DFT results

Within the Boltzmann equation for a metal (on r²SCAN's electron-phonon coupling, with PBEsol's spin-orbit correction), AuCu3-type YbSn$_3$ is found to have a resistivity due to phonon scattering at room temperature, calculated with the r2SCAN functional and any correction for spin-orbit interaction of 17.97 uOhm cm, a r2SCAN electrical resistivity anisotropy ratio (max/min, including any SOC correction) of 1.00 and a ρ$_{ph}$(300 K) along the best-conducting direction (r2SCAN, SOC-corrected where applicable) of 17.97 uOhm cm.

K2ZrV2O8 [P-3] (temperature: 300) was studied in Boltzmann equation in PET-MAD, on a structure that the potential relaxed and DFT didn't, where its average phonon linewidth-to-frequency ratio at room temperature from the Boltzmann transport equation with a machine-learned interatomic potential equals 8.91 %.

YSbO$_4$ [P2$_1$/c, No. 14] (temperature: 300) was studied in DFT-HSE06, where its lattice thermal conductivity along the most conductive direction at room temperature from the Boltzmann transport equation with HSE06 equals 8.09 W/m·K, its orientation-averaged phonon thermal conductivity at room temperature excluding phonon-isotope scattering (BTE with the HSE06 hybrid functional) equals 6.46 W/m·K, its 4ph share of the total scattering rate of heat-carrying phonons at room temperature (HSE06 phonon BTE) equals 4.0 %, its Λ$_{50}$ at room temperature (phonon BTE, HSE06) equals 47.3 nm, its a-axis lattice thermal conductivity at room temperature (BTE, HSE06) equals 5.84 W/m·K and its b-axis lattice thermal conductivity at room temperature (HSE06, phonon BTE) equals 5.98 W/m·K.

Within r²SCAN+U, a (101) slab of tetragonal Sr$_2$NiWO$_6$ (remark: may be polar) is found to have a surface energy per unit area of 1.8 J/m^2.

Bi2S3 [P21/c] was studied in r²SCAN+rVV10, where its magnetic moment equals 0.0 μ_B/atom.

A (001) slab of orthorhombic YP$_5$O$_{14}$ was studied in DFT-r2SCAN, where its ionization potential equals 7.4 eV.

Na$_2$ZnSiO$_4$ [Pc, No. 7] was studied in DFT-r2SCAN, where its ε$_s$ equals 6.

Within r²SCAN+rVV10, a (103) slab of MgCdSn$_2$As$_4$ [I$\bar{4}$, No. 82] is found to have a surface energy per unit area of 0.8 J/m^2.

Within r²SCAN+rVV10, Sb$_2$As$_3$Se$_9$ [P2$_1$/c, No. 14] is found to have a mass density of 4.79 g cm⁻³, a formation energy with respect to competing phases of 112 meV per atom and a cohesive energy of the solid of 2.86 eV/atom.

Within G0W0@r²SCAN, KNbOI$_4$ [C2, No. 5] is found to have a G0W0 onset of fast impact ionisation for electrons of 7.73 eV, a calculated G₀W₀ bandgap E$_g$ entering the impact ionisation rates of 2.58 eV, an onset energy of fast impact ionization for holes (G0W0) of 11.6 eV and an electron lifetime τ(E$_c$ + 15 eV) from G_0W_0 of 1.02 fs.

Within DFT-r2SCAN, MnPt$_7$ [Fm$\bar{3}$m, No. 225] is found to have a maximum magnetic moment on an individual atom of 4.21 Bohr magnetons, a spontaneous magnetization of 0.00 T, a magnitude of the spin polarisation P at the Fermi energy of 0.00 % and a min(E$_{non}$-FM) − E$_{FM}$ of -45 meV per magnetic atom.

Heusler Au$_2$HfIn was studied in DFT-PBEsol, where its bulk modulus equals 149 GPa.

Within DFT-r2SCAN, Ni$_3$PtAl$_4$ [P4/mmm, No. 123] (wavelength: 633, thickness: 10) is found to have a lowest principal plasma energy of 6.18 eV, a middle principal plasma frequency normalised by the highest of 1, a reflectance R at λ = 633 nm of 36 %, a negative of the ratio of the real to the imaginary part of the permittivity at 633 nm of 0.00, a CIELAB lightness of 68 and a color coordinate a* of 2.

Within isotropic Eliashberg theory in r²SCAN, Y6Ga2N [Fm-3m] is found to have an isotropic Eliashberg T$_c$ (r2SCAN, SOC-corrected where applicable) of 0.9 K.

Within perturbation theory (r²SCAN), SbS2 [C2/m] is found to have an electronic contribution to the dielectric constant as entered in AMSET of 10.7.

Within DFT-r2SCAN, Ca$_2$NH [Fd$\bar{3}$m, No. 227] is found to have a magnetic moment of 0.0 μ_B/atom.